Compound & Case & Functional & Remark & Result \\
\hline
clean β-Si$_3$N$_4$(0001) surface & surface Si atom (bonded to 3 N, and to C of the adsorbate; 0.2 Å below the adsorbate-free surface's top heavy atom) beside intact adsorbed AlMe2(OiPr), adsorbed at a surface density of 0.67 × 10¹⁴ per cm² & r2SCAN+rVV10 & the surface is metastable, as it has a lower form; at best metastable, as a reacted form is lower & shortest bond length Si-N 1.63 Å; longest bond length Si-N 1.82 Å; bond length Si-C (to the adsorbate) 1.90 Å \\
hydroxylated (0001) surface of wurtzite ZnO with 5.6 bridging OH groups per nm² & surface Zn atom (bonded to 3 O, and to O of the adsorbate; 1.3 Å below the adsorbate-free surface's top heavy atom) beside the adsorbed product of the step O-H* + Sn(OMe)4 → O-Sn(OMe)3* + MeOH, adsorbed at a surface density of 0.92 × 10¹⁴ per cm² & PBEsol ΔSCF on r2SCAN+rVV10 geometries & its lab check passed, but had no case like this; the slab has an unscreened polarization field; the slab's own field lowers the top's lines by roughly 0.2 eV against the substrate's; the product may have lower forms & core-level Zn 2p3/2 binding-energy shift (relative to the substrate's own line) 0.21 eV \\
amorphous multicomponent oxide with In, Ga and Zn cations in a mole ratio of 2:3:1 & O atom (bonded to 2 In, 1 Ga and 1 Zn at 1.98 to 2.15 Å), pristine, quenched model 7 & r2SCAN & such values missed their lab check; a learned potential made the glass & quadrupole coupling C_Q of ¹⁷O -1.79 MHz; field-gradient asymmetry η 0.53 \\
first intermediate in the aqueous cleavage of the Si-Si bond of Si(OH)$_3$-SiF$_3$ (a cluster model of silicon) by OH⁻ & 3 further explicit waters, etchant at 1 mol/L, associative path; at this point: adduct & B3LYP-D4/C-PCM & - & Si-Si distance (bond to the leaving group) 2.434 Å \\
cubic diamond (C) & defect pair of a substitutional S dopant and a substitutional S dopant, charge -1, spin 1/2, about Cs symmetry, nucleus: C with 2 C at 1.48 Å and 2 S at 1.66 to 1.92 Å, 1.66 Å from the atom with the most spin, mean of 2 alike & r2SCAN on HSE06 geometries & - & net spin on the atom (in its Voronoi cell) 0.095 electrons \\
amorphous In-Ga-Zn oxide (In:Ga:Zn = 3:2:1) & O atom (bonded to 3 In and 1 Ga; 2.96 Å from the defect) at an O vacancy holding one H (charge -1; as H on metal; the missing O was bonded to 1 In, 1 Ga and 1 Zn; nearest metals In at 1.7 Å, Ga at 1.8 Å, Ga at 2.7 Å, Ga at 3.1 Å and In at 3.7 Å) & r2SCAN & not checked against measurements; a learned potential made the glass; metals trap two of the electrons, and in HSE06 such forms are almost never as stable as charge +1; includes a lasting rearrangement of the glass; without the cell's charged background, about 0.2 eV higher per unit of positive charge; with the core hole its sign may differ & initial-state O 1s binding-energy shift (relative to its element's mean in the defect-free film) 0.29 eV; initial-state O 1s binding-energy shift (relative to the same atom without the defect) -0.25 eV \\
gaseous CF3CHF & name: 1,2,2,2-tetrafluoroethyl radical & G0W0@ωB97X-D3(BJ)//ωB97X-D3(BJ) & not checked against measurements & binding energy of occupied level 13 (counted from the highest, with levels of like energy grouped) 26.1 eV; binding energy of occupied level 14 (counted from the highest, with levels of like energy grouped) 38.5 eV; binding energy of occupied level 15 (counted from the highest, with levels of like energy grouped) 39.6 eV; binding energy of occupied level 16 (counted from the highest, with levels of like energy grouped) 41.4 eV \\
amorphous In-Ga-O with In:Ga = 1:1 & In atom (bonded to 5 O at 2.08 to 2.22 Å), pristine, quenched model 6 & HSE06 on r2SCAN geometries & such values missed their lab check, which had only other elements; a learned potential made the glass & quadrupole coupling C_Q of ¹¹⁵In -121 MHz \\